* SrP3 (C2/m): hybrid DFT (HSE06) average nearest-neighbor distance at the 10-coordinate Sr site 3.286 Å
* SrAs3 (C2/m): DFT (r2SCAN) average nearest-neighbor distance at the 10-coordinate Sr site 3.363 Å